First-principles data

At the PBEsol level, Au12Cu3Zn (P4/mmm) shows a density of states within about 0.4 eV of the Fermi level of 0.291 states/eV per atom.

At the PBEsol level, an Al dopant on an In site (4-fold site) in tetragonal Au2CuIn2Sn (P-4m2) (1 out of 8) shows a density of states within about 0.4 eV of the Fermi level of 0.368 states/eV per atom.

At the LDA level, a neutral Ta monovacancy in cubic TiTaNbIr (F-43m) (simulation box of 32 atoms) shows a density of states within about 0.4 eV of the Fermi level of 0.852 states/eV per atom.

At the r2SCAN+rVV10 level, Y3Pt2Ni (P21/m) shows a density of states within about 0.4 eV of the Fermi level of 0.614 states/eV per atom.

At the r2SCAN+SOC level, monoclinic Zr3Pd4Ge2Si2 (C2/m) shows a density of states within about 0.4 eV of the Fermi level of 0.335 states/eV per atom.

At the r2SCAN-L level, a neutral O monovacancy in cubic Ra2VNbO6 (Fm-3m) (simulation box of 30 atoms) (remark: not the ground state) shows a density of states within about 0.4 eV of the Fermi level of 0.243 states/eV per atom, a spin polarisation near the Fermi level of 88.26 %, a net spin moment of the cell of 8 μB and a largest spin moment on one atom of 2.082 μB.

At the r2SCAN+D3(BJ) level, substitutional Mg in diamond cubic Sn (1 out of 32) (remark: doubtful) shows a density of states within about 0.4 eV of the Fermi level of 0.246 states/eV per atom.

According to HSE06, a neutral Pd vacancy (site 1 of 2) in Pd2SnTe3Se3 (Cm) (27-atom cell) has a density of states within about 0.4 eV of the Fermi level of 0.373 states/eV per atom.

According to PBEsol, an Au dopant on a Zn site (5-fold site) in orthorhombic Sr2PtZn3Ga4 (C222) (1 out of 9) has a density of states within about 0.4 eV of the Fermi level of 0.430 states/eV per atom.

At the r2SCAN+SOC level, Fe4RuSi7 (I4/mmm) (middle pair) shows a density of states within about 0.4 eV of the Fermi level of 0.494 states/eV per atom, a net spin moment of the cell of 3.606 μB, a largest spin moment on one atom of 0.790 μB and a largest orbital moment on one atom, in size of 0.056 μB.

At the SCAN level, cubic Zr3Pt (Pm-3n) shows a density of states within about 0.4 eV of the Fermi level of 1.038 states/eV per atom.

According to r2SCAN+SOC, Hg substituting for Al (11-fold site) in delta-Al3Ni2 (P-3m1) (1 in 18) has a density of states within about 0.4 eV of the Fermi level of 0.292 states/eV per atom.

At the vdW-DF-cx level, a Sn dopant on a Ge site in hexagonal Sc4GeN3 (P63/mmc) (with 25% tin) shows a density of states within about 0.4 eV of the Fermi level of 0.194 states/eV per atom.

According to HSE06, rhombohedral CaRuGa2 (R-3m) has a density of states within about 0.4 eV of the Fermi level of 0.393 states/eV per atom.

At the LDA level, PdCu3Au (Cm) shows a density of states within about 0.4 eV of the Fermi level of 0.335 states/eV per atom.

At the HISS level, a Sc dopant on a Ti site (14-fold site) in tetragonal Ti5Ni3 (P4/mmm) (1 out of 20) shows a density of states within about 0.4 eV of the Fermi level of 0.561 states/eV per atom.

According to r2SCAN, tetragonal CaYPt2 (P4/mmm) has a density of states within about 0.4 eV of the Fermi level of 0.406 states/eV per atom.

According to HSE06, orthorhombic V11Cr (Cmmm) has a density of states within about 0.4 eV of the Fermi level of 1.200 states/eV per atom.

At the r2SCAN-L level, Na2TcI6 (R-3) shows a density of states within about 0.4 eV of the Fermi level of 0.855 states/eV per atom.

According to r2SCAN, a neutral Zr-on-S antisite defect (5-fold site) in cubic Sc6ZrS8 (Fm-3m) (simulation box of 30 atoms) has a density of states within about 0.4 eV of the Fermi level of 0.503 states/eV per atom.

According to r2SCAN, a neutral Pd monovacancy (next to 12 Pd) in orthorhombic Pd5Si (Cmcm) (simulation box of 36 atoms) has a density of states within about 0.4 eV of the Fermi level of 0.639 states/eV per atom.

According to PBEsol, In10N2As5PSb2 (Pm) has a density of states within about 0.4 eV of the Fermi level of 0.106 states/eV per atom.

According to GAM, orthorhombic PtRh5Al6 (Cmmm) has a density of states within about 0.4 eV of the Fermi level of 0.340 states/eV per atom.

According to vdW-DF-cx, an Au dopant on a Mo site (11-fold site) in monoclinic Mo3Al8 (C2/m) (with 11.1% gold) has a density of states within about 0.4 eV of the Fermi level of 0.298 states/eV per atom.

At the r2SCAN level, a neutral Ti monovacancy (site 4 of 4) in triclinic Ti3Te5 (P-1) (simulation box of 32 atoms) shows a density of states within about 0.4 eV of the Fermi level of 0.606 states/eV per atom.

According to LAK, a Mg dopant on a Co site in Heusler NbCo2Al (with 25% magnesium) has a density of states within about 0.4 eV of the Fermi level of 0.311 states/eV per atom, a spin polarisation near the Fermi level of 42.04 %, a net spin moment of the cell of 3.029 μB and a largest spin moment on one atom of 1.604 μB.

According to r2SCAN, a Ge dopant on a Si site (site 3 of 3) in orthorhombic Ti3MoSi4 (Cmc21) (with 6.25% germanium) has a density of states within about 0.4 eV of the Fermi level of 0.553 states/eV per atom.

According to r2SCAN, trigonal Hf2TaSe4Te2 (P3m1) has a density of states within about 0.4 eV of the Fermi level of 0.307 states/eV per atom.

According to HSE06, a neutral Si-on-Al antisite defect in trigonal Sc3MnAl3Si2 (P31m) (simulation box of 27 atoms) (remark: not the ground state) has a density of states within about 0.4 eV of the Fermi level of 0.374 states/eV per atom, a spin polarisation near the Fermi level of -11.76 %, a net spin moment of the cell of 7.619 μB and a largest spin moment on one atom of 3.421 μB.

According to LDA+SOC, cubic LaRh3In4 (Im-3m) has a density of states within about 0.4 eV of the Fermi level of 1.174 states/eV per atom.

At the mBEEF level, orthorhombic TmAgSe2 (P212121) shows a density of states within about 0.4 eV of the Fermi level of 0.742 states/eV per atom, a spin polarisation near the Fermi level of -56.37 % and a largest spin moment on one atom of 1.707 μB.

According to PBEsol, a neutral Al-on-Cu antisite defect in trigonal Hf3RhCu2Al3 (P31m) (simulation box of 54 atoms) has a density of states within about 0.4 eV of the Fermi level of 0.595 states/eV per atom.